## single Cu adatom at a close-packed step on Cu(100) with 50% Ru in the edge row, at every other site
transition-state theory on RPBE with PBEsol's prefactor results
remark: the same calculation in r2SCAN+rVV10 missed its lab check on barriers; the added element's arrangement is assumed
jump rate per path parallel to the step at its foot, 25 °C: 9.1e+07 s⁻¹
jump rate per path parallel to the step at its foot, 100 °C: 7.7e+08 s⁻¹
jump rate per path parallel to the step at its foot, 250 °C: 8.7e+09 s⁻¹
jump rate per path parallel to the step at its foot, 400 °C: 3.4e+10 s⁻¹